First-principles data

r2SCAN+rVV10 gives an interstitial O defect in the near-interface region of an amorphous HfO2/monolayer MoS2 stack (0.1 Å into the monolayer MoS2 from interface 2, bonded to 3 Hf at charge +2, bonded to 3 Hf at charge -2) (remark: one site in one model; one charge is only metastable; includes a wider rearrangement of the stack; the defect moves or rebonds away from this site; its depth differs with its charge; the same calculation in HSE06 missed its lab check) an E(0/-1) − E_v, 1L-MoS2 of 2.19 eV.

r2SCAN+rVV10 gives an O vacancy with added H near the interface of amorphous SiO2 on monolayer MoS2 (1.8 Å deep in a-SiO2, measured from interface 1) (remark: one site in one model; one charge is only metastable; includes a wider rearrangement of the stack; the same calculation in HSE06 missed its lab check) an E(0/-1) − E_v, 1L-MoS2 of 2.13 eV.

HISS gives near-interface V_O, amorphous Al2O3 on 1L MoS2 (layer: amorphous Al2O3, distance from interface 1: 4.4 Å, bonded atoms: 3 Al) (remark: one site in one model; one charge is only metastable; not converged with the cell's size; the same calculation in HSE06 missed its lab check) an E(+1/0) − E_v, 1L-MoS2 of 2.69 eV.